Calculated properties

compound	symmetry	functional	result
Cu(IO3)2	P21	Boltzmann equation in the hybrid HSE06	HSE06 coherence fraction κ<sub>C</sub>/(κ<sub>P</sub> + κ<sub>C</sub>) at 300 K 24.7 %; mean relative phonon linewidth at 300 K (HSE06) 3.8 %
monoclinic Cu<sub>2</sub>HgIn<sub>2</sub>S<sub>5</sub>	Cm	Boltzmann equation in the hybrid HSE06	HSE06 coherence fraction κ<sub>C</sub>/(κ<sub>P</sub> + κ<sub>C</sub>) at 300 K 6.06 %; lattice thermal conductivity anisotropy ratio κ<sub>max</sub>/κ<sub>min</sub> at 300 K (BTE, HSE06) 1.48; lattice thermal conductivity along the least conductive direction at 300 K (BTE, HSE06) 1.58 W/m·K; mean relative phonon linewidth at 300 K (HSE06) 3.6 %; average κ<sub>L</sub> at 300 K (HSE06, BTE) 1.87 W/m·K
triclinic Cu<sub>3</sub>(PO<sub>4</sub>)<sub>2</sub>	P-1	Boltzmann equation in the hybrid HSE06	HSE06 coherence fraction κ<sub>C</sub>/(κ<sub>P</sub> + κ<sub>C</sub>) at 300 K 4.11 %; mean relative phonon linewidth at 300 K (HSE06) 1.8 %
monoclinic Cu<sub>2</sub>HgGeTe<sub>3</sub>S	Cm	Boltzmann equation in the hybrid HSE06	HSE06 coherence fraction κ<sub>C</sub>/(κ<sub>P</sub> + κ<sub>C</sub>) at 300 K 5.26 %; mean relative phonon linewidth at 300 K (HSE06) 3.1 %
GdS2	P21/c	Boltzmann equation in the hybrid HSE06	HSE06 coherence fraction κ<sub>C</sub>/(κ<sub>P</sub> + κ<sub>C</sub>) at 300 K 5.81 %; mean relative phonon linewidth at 300 K (HSE06) 1.9 %
tetragonal CuHg<sub>2</sub>AlS<sub>4</sub>	I-4	Boltzmann equation in the hybrid HSE06	HSE06 coherence fraction κ<sub>C</sub>/(κ<sub>P</sub> + κ<sub>C</sub>) at 300 K 8.50 %; lattice thermal conductivity anisotropy ratio κ<sub>max</sub>/κ<sub>min</sub> at 300 K (BTE, HSE06) 1.11; lattice thermal conductivity along the least conductive direction at 300 K (BTE, HSE06) 1.26 W/m·K; mean relative phonon linewidth at 300 K (HSE06) 4.5 %; average κ<sub>L</sub> at 300 K (HSE06, BTE) 1.35 W/m·K
orthorhombic BaYCuTe<sub>3</sub>	Cmcm	Boltzmann equation in the hybrid HSE06	HSE06 coherence fraction κ<sub>C</sub>/(κ<sub>P</sub> + κ<sub>C</sub>) at 300 K 9.99 %; lattice thermal conductivity anisotropy ratio κ<sub>max</sub>/κ<sub>min</sub> at 300 K (BTE, HSE06) 2.71; lattice thermal conductivity along the least conductive direction at 300 K (BTE, HSE06) 0.77 W/m·K; mean relative phonon linewidth at 300 K (HSE06) 3.0 %; average κ<sub>L</sub> at 300 K (HSE06, BTE) 1.30 W/m·K
orthorhombic CaV<sub>2</sub>O<sub>5</sub>	Pmmn	Boltzmann equation in the hybrid HSE06	HSE06 coherence fraction κ<sub>C</sub>/(κ<sub>P</sub> + κ<sub>C</sub>) at 300 K 5.74 %; mean relative phonon linewidth at 300 K (HSE06) 1.8 %
NiSeO4	Cmcm	Boltzmann equation in the hybrid HSE06	HSE06 coherence fraction κ<sub>C</sub>/(κ<sub>P</sub> + κ<sub>C</sub>) at 300 K 3.07 %; mean relative phonon linewidth at 300 K (HSE06) 1.9 %
layered perovskite LiLaTiO<sub>4</sub>	-	Boltzmann equation in the hybrid HSE06	HSE06 coherence fraction κ<sub>C</sub>/(κ<sub>P</sub> + κ<sub>C</sub>) at 300 K 12.31 %; lattice thermal conductivity anisotropy ratio κ<sub>max</sub>/κ<sub>min</sub> at 300 K (BTE, HSE06) 1.64; lattice thermal conductivity along the least conductive direction at 300 K (BTE, HSE06) 4.21 W/m·K; mean relative phonon linewidth at 300 K (HSE06) 2.8 %; average κ<sub>L</sub> at 300 K (HSE06, BTE) 6.02 W/m·K
monazite-type SrSeO<sub>4</sub>	-	Boltzmann equation in the hybrid HSE06	HSE06 coherence fraction κ<sub>C</sub>/(κ<sub>P</sub> + κ<sub>C</sub>) at 300 K 26.84 %; lattice thermal conductivity anisotropy ratio κ<sub>max</sub>/κ<sub>min</sub> at 300 K (BTE, HSE06) 1.22; lattice thermal conductivity along the least conductive direction at 300 K (BTE, HSE06) 1.19 W/m·K; mean relative phonon linewidth at 300 K (HSE06) 3.8 %; average κ<sub>L</sub> at 300 K (HSE06, BTE) 1.32 W/m·K
trigonal Mg<sub>2</sub>CdO<sub>3</sub>	P-3m1	Boltzmann equation in the hybrid HSE06	HSE06 coherence fraction κ<sub>C</sub>/(κ<sub>P</sub> + κ<sub>C</sub>) at 300 K 4.30 %; lattice thermal conductivity anisotropy ratio κ<sub>max</sub>/κ<sub>min</sub> at 300 K (BTE, HSE06) 1.50; lattice thermal conductivity along the least conductive direction at 300 K (BTE, HSE06) 7.20 W/m·K; mean relative phonon linewidth at 300 K (HSE06) 2.1 %; average κ<sub>L</sub> at 300 K (HSE06, BTE) 9.59 W/m·K